Calculated properties

Within r²SCAN, an O atom (bonded to 4 In; 3.34 Å from the defect) at an O vacancy (charge 0; the missing O was bonded to 4 In; nearest metals In at 1.5 Å, In at 2.2 Å, In at 2.2 Å, In at 2.5 Å and In at 3.7 Å) in amorphous In-Ga oxide (In:Ga = 3:1) (remark: not checked against measurements; a learned potential made the glass; with the core hole its sign may differ) is found to have an initial-state contribution to the O 1s binding energy shift from the average over O atoms in the defect-free film of 0.02 eV and an O 1s binding energy shift in the initial-state approximation, relative to the same atom without the defect of 0.13 eV. An O atom (of a hydroxyl; neighbours Ga at 1.83 Å (which has 4 O), Zn at 1.95 Å (4 O); H at 0.996 Å; 1.0 Å from the defect) at interstitial H (charge -1; as a hydroxyl; nearest metals Ga at 2.4 Å, Zn at 2.5 Å, Zn at 2.5 Å, Ga at 2.8 Å and Ga at 3.0 Å) in amorphous Ga-Zn oxide (Ga:Zn = 1:1) was studied in r²SCAN (remark: not checked against measurements; a learned potential made the glass; metals trap two of the electrons; without the cell's charged background, about 0.2 eV higher per unit of positive charge; with the core hole its sign may differ), where its initial-state contribution to the O 1s binding energy shift from the average over O atoms in the defect-free film equals 0.30 eV and its O 1s binding energy shift in the initial-state approximation, relative to the same atom without the defect equals 0.53 eV. Within r²SCAN, an O atom (bonded to 3 Ga; 2.02 Å from the defect) at an O vacancy (charge 0; the missing O was bonded to 3 Ga; nearest metals Ga at 1.4 Å, Ga at 1.7 Å, Ga at 2.4 Å, Zn at 3.4 Å and Zn at 3.7 Å) in amorphous Ga-Zn oxide (Ga:Zn = 1:2) (remark: not checked against measurements; a learned potential made the glass; includes a lasting rearrangement of the glass; with the core hole its sign may differ) is found to have an initial-state contribution to the O 1s binding energy shift from the average over O atoms in the defect-free film of 0.40 eV and an O 1s binding energy shift in the initial-state approximation, relative to the same atom without the defect of 0.26 eV. An O atom (bonded to 4 In; 3.17 Å from the defect) at an O vacancy with one H 4.0 Å away (charge -1; as H on metal; the missing O was bonded to 4 In; the metals nearest to the vacant site are In at 1.7 Å, In at 1.9 Å, In at 2.0 Å, Zn at 3.7 Å and Ga at 3.8 Å) in amorphous indium gallium zinc oxide with an atomic ratio of In:Ga:Zn = 4:1:1 was studied in r²SCAN (remark: not checked against measurements; a learned potential made the glass; metals trap two of the electrons, and in HSE06 such forms are almost never as stable as charge +1; without the cell's charged background, about 0.2 eV higher per unit of positive charge; with the core hole its sign may differ), where its initial-state contribution to the O 1s binding energy shift from the average over O atoms in the defect-free film equals 0.13 eV and its O 1s binding energy shift in the initial-state approximation, relative to the same atom without the defect equals 0.03 eV. Within r²SCAN, an O atom (bonded to 1 In and 2 Ga; 2.69 Å from the defect) at interstitial H (charge +1; as a hydroxyl; nearest metals Ga at 2.4 Å, Ga at 2.4 Å, Ga at 2.4 Å, In at 2.8 Å and In at 2.9 Å) in amorphous ternary oxide containing indium and gallium in a mole ratio of 2 to 1 (remark: not checked against measurements; a learned potential made the glass; without the cell's charged background, about 0.2 eV higher per unit of positive charge; with the core hole its sign may differ) is found to have an initial-state contribution to the O 1s binding energy shift from the average over O atoms in the defect-free film of -0.09 eV and an O 1s binding energy shift in the initial-state approximation, relative to the same atom without the defect of 0.10 eV. An O atom (bonded to 3 In and 1 Zn; 2.42 Å from the defect) at an O vacancy holding two H (charge +2; as one H on metal and a hydroxyl; the missing O was bonded to 3 In; nearest metals In at 1.9 Å, In at 2.2 Å, In at 2.7 Å, In at 3.1 Å and In at 3.3 Å) in amorphous ternary oxide containing indium and zinc in a mole ratio of 5 to 1 was studied in r²SCAN (remark: not checked against measurements; a learned potential made the glass; without the cell's charged background, about 0.2 eV higher per unit of positive charge; with the core hole its sign may differ), where its initial-state contribution to the O 1s binding energy shift from the average over O atoms in the defect-free film equals 0.44 eV and its O 1s binding energy shift in the initial-state approximation, relative to the same atom without the defect equals -0.01 eV. An O atom (bonded to 2 In and 2 Zn; 3.74 Å from the defect) at interstitial H (charge -1; as H on metal; nearest metals Zn at 1.6 Å, Zn at 1.7 Å, Zn at 2.0 Å, Zn at 2.6 Å and Zn at 3.4 Å) in amorphous In-Zn oxide (In:Zn = 1:3) was studied in r²SCAN (remark: not checked against measurements; a learned potential made the glass; usually not the lowest form at this charge; without the cell's charged background, about 0.2 eV higher per unit of positive charge; with the core hole its sign may differ), where its initial-state contribution to the O 1s binding energy shift from the average over O atoms in the defect-free film equals 0.20 eV and its O 1s binding energy shift in the initial-state approximation, relative to the same atom without the defect equals 0.15 eV. Within r²SCAN, an O atom (bonded to 3 In; 3.31 Å from the defect) at interstitial H (charge -1; as H on metal; nearest metals In at 1.9 Å, In at 2.8 Å, In at 2.8 Å, In at 3.1 Å and In at 3.5 Å) in am-In2O3 (remark: not checked against measurements; a learned potential made the glass; usually not the lowest form at this charge; without the cell's charged background, about 0.2 eV higher per unit of positive charge; with the core hole its sign may differ) is found to have an initial-state contribution to the O 1s binding energy shift from the average over O atoms in the defect-free film of -0.42 eV and an O 1s binding energy shift in the initial-state approximation, relative to the same atom without the defect of 0.01 eV. Within r²SCAN, an O atom (bonded to 3 In and 1 Ga; 3.37 Å from the defect) at an O vacancy with one H 3.0 Å away (charge -1; as H on metal; the missing O was bonded to 2 In and 1 Zn; the metals nearest to the vacant site are In at 1.4 Å, In at 2.4 Å, Zn at 2.6 Å, Ga at 3.1 Å and In at 3.7 Å) in InGaZnO4 in a low-density amorphous state at 4.75 g/cm³ (remark: not checked against measurements; a learned potential made the glass; metals trap two of the electrons, and in HSE06 such forms are almost never as stable as charge +1; without the cell's charged background, about 0.2 eV higher per unit of positive charge; with the core hole its sign may differ) is found to have an initial-state contribution to the O 1s binding energy shift from the average over O atoms in the defect-free film of -0.41 eV and an O 1s binding energy shift in the initial-state approximation, relative to the same atom without the defect of -0.08 eV. Within r²SCAN, an O atom (bonded to 3 In and 1 Zn; 1.74 Å from the defect) at an O vacancy holding two H (charge +2; as one H on metal and a hydroxyl; the missing O was bonded to 2 In and 2 Zn; nearest metals In at 2.1 Å, In at 2.2 Å, Zn at 2.6 Å, Zn at 3.1 Å and Zn at 3.2 Å) in amorphous In-Ga-Zn oxide (In:Ga:Zn = 2:1:3) (remark: not checked against measurements; a learned potential made the glass; without the cell's charged background, about 0.2 eV higher per unit of positive charge; with the core hole its sign may differ) is found to have an initial-state contribution to the O 1s binding energy shift from the average over O atoms in the defect-free film of -0.03 eV and an O 1s binding energy shift in the initial-state approximation, relative to the same atom without the defect of 0.14 eV. Within r²SCAN, an O atom (bonded to 2 In and 1 Zn; to 3 In and 1 Zn without the defect; 3.02 Å from the defect) at interstitial H (charge -1; as a hydroxyl; nearest metals In at 2.6 Å, In at 2.6 Å, In at 2.7 Å, In at 2.8 Å and In at 3.1 Å) in amorphous In-Ga-Zn oxide (In:Ga:Zn = 10:1:1) (remark: not checked against measurements; a learned potential made the glass; it may ionize in a larger cell; metals trap two of the electrons, and in HSE06 such forms are almost never as stable as charge +1; without the cell's charged background, about 0.2 eV higher per unit of positive charge; with the core hole its sign may differ) is found to have an initial-state contribution to the O 1s binding energy shift from the average over O atoms in the defect-free film of 0.04 eV and an O 1s binding energy shift in the initial-state approximation, relative to the same atom without the defect of -0.42 eV. An O atom (neighbours Ga at 1.86 Å (which has 4 O), Zn at 2.15 Å (5 O), In at 2.19 Å (5 O), In at 2.23 Å (6 O); 3.33 Å from the defect) at an O vacancy (charge 0; the missing O was bonded to 2 In and 2 Ga; nearest metals Ga at 1.7 Å, In at 1.9 Å, Ga at 2.6 Å, In at 2.7 Å and Ga at 3.6 Å) in amorphous indium gallium zinc oxide with an atomic ratio of In:Ga:Zn = 2:3:1 was studied in r²SCAN (remark: not checked against measurements; a learned potential made the glass; with the core hole its sign may differ), where its initial-state contribution to the O 1s binding energy shift from the average over O atoms in the defect-free film equals -0.35 eV and its O 1s binding energy shift in the initial-state approximation, relative to the same atom without the defect equals 0.33 eV.